First-principles data

- 6.25 cat.% Al + 3.12 cat.% Si co-doped tetragonal Hf₀.₅Zr₀.₅O₂ (P42/nmc) with compensating O vacancies on 1.56% of O sites, fully relaxed Zr₁₅Hf₁₄Al₂SiO₆₃ supercell, one special quasi-random structure: DFT-PBEsol (remark: not checked against measurements; the tetragonal cell is distorted, and is tetragonal only on average) calculated band gap (counting any defect levels) 3.91 eV
- Eu-doped monoclinic HfO₂ (P21/c) with Eu on 6.25% of cation sites and charge-compensating vacancies on 1.56% of O sites, fully relaxed Hf₃₀Eu₂O₆₃ supercell, one special quasi-random structure: DFT (LDA) (remark: not checked against measurements; 4f levels left out) calculated band gap (counting any defect levels) 3.81 eV
- 180° DW on (112̄0) in wurtzite-type MgTe, (11-20) armchair IDB, εxx = εyy = -3% with z ∥ c: r2SCAN+rVV10 (remark: not checked against measurements; small changes of the gap are unreliable) calculated band gap (of a single domain, on the supercell's k-mesh) 3.09 eV, calculated band gap (with the walls, on the supercell's k-mesh) 3.14 eV, valence-band edge shift with respect to the single domain -0.01 eV, change in conduction band minimum from the single-domain value 0.04 eV
- rutile modification of TiO₂, epitaxial (001) film, 0% in-plane biaxial strain, P42/mnm symmetry: DD-PBE0 on r2SCAN+rVV10 geometries (remark: not checked against measurements) calculated band gap 3.00 eV
- rutile TiO2, (110) film strained 25% of the way to the lattice of IrO2, space group P42/mnm: r2SCAN+rVV10 (remark: not checked against measurements; its symmetry isn't settled; one mode may be slightly unstable) calculated band gap 2.17 eV
- WS₂ (3 layers, stacking AbA/BaB/AbA), stacking sequence read from the bottom up, capital letters denote anions: rev-vdW-DF2 with spin-orbit coupling (remark: not checked against measurements) calculated band gap 1.13 eV
- monoclinic (P21/c) Hf0.5Zr0.5O2 with Ca on 3.12% of the cation sites and compensating vacancies on 1.56% of the O sites, clamped to the polar phase's (001) plane at +3% biaxial strain, in its own lowest orientation, one quasi-random Zr16Hf15CaO63 cell: DFT (r2SCAN) (remark: not checked against measurements) calculated band gap (counting any defect levels) 4.30 eV
- 3.12 cat.% Gd + 3.12 cat.% Sc co-doped tetragonal Hf₀.₅Zr₀.₅O₂ (P42/nmc) with compensating O vacancies on 1.56% of O sites, fully relaxed Hf₁₅Zr₁₅GdScO₆₃ supercell, one special quasi-random structure: HSE06 on r2SCAN+rVV10 geometries (remark: not checked against measurements; 4f levels left out) calculated band gap (counting any defect levels) 5.70 eV
- Zn-W co-doped wurtzite AlN with 25% Zn and 8.33% W on the cation sites, fully relaxed Al₃₂Zn₁₂W₄N₄₈ supercell, one special quasi-random structure: DFT (r2SCAN) (remark: the same calculation in HSE06 missed its lab check) calculated band gap (counting any defect levels) 0.39 eV
- antipolar orthorhombic Pbca ZrO₂ with an aluminum cation fraction of 6.25% and a compensating oxygen-vacancy concentration of 1.56% of O sites, epitaxial constraint: polar phase (001), biaxial strain +1%, orientation of lowest energy for this phase, 1 SQS, Zr₃₀Al₂O₆₃: HSE06 on r2SCAN+rVV10 geometries (remark: not checked against measurements) calculated band gap (counting any defect levels) 5.23 eV
- 5-layer stack of WSe2 in AbA BcB CaC AbA BaB stacking, stacking sequence read from the bottom up, capital letters denote anions: HSE06 on r2SCAN+rVV10 geometries (remark: not checked against measurements) calculated band gap 1.62 eV
- a (100) superlattice of rutile TiO2 and SiO2, 5 and 1 cation planes in turn, stress-free, space group P2/m: DD-PBE0 on r2SCAN+rVV10 geometries (remark: not checked against measurements) calculated band gap 2.94 eV
- perovskite (SrTiO₃)_8 containing 1 Sr-site La and 1 O-site N, most stable of the configurations tested, unstressed, P1 space group: HSE06 on r2SCAN+rVV10 geometries (remark: not checked against measurements) calculated band gap 2.81 eV
- cubic zinc-blende AlN with 33.3% of the cations substituted by Mg and 16.7% by V, fully relaxed Al₂₄Mg₁₆V₈N₄₈ supercell, one special quasi-random structure: DFT-PBEsol (remark: the same calculation in HSE06 missed its lab check) calculated band gap (counting any defect levels) 0.11 eV
- ZrO₂ (polar orthorhombic Pca2₁) doped with Sr on 3.12% of the cation sublattice and charge-balanced by vacancies on 1.56% of O sites, epitaxial constraint: polar phase (111), biaxial strain +1%, orientation of lowest energy for this phase, 1 SQS, Zr₃₁SrO₆₃: r2SCAN+rVV10 (remark: not checked against measurements) calculated band gap (counting any defect levels) 3.96 eV
- tetragonal P42/nmc ZrO₂ with Ga substituting 12.5% of the cation sites and charge-compensating vacancies on 3.12% of the O sites, epitaxial constraint: polar phase (111), biaxial strain -2%, orientation of lowest energy for this phase, 1 SQS, Zr₂₈Ga₄O₆₂: r2SCAN+rVV10 (remark: not checked against measurements; the tetragonal cell is distorted, and is tetragonal only on average) calculated band gap (counting any defect levels) 4.23 eV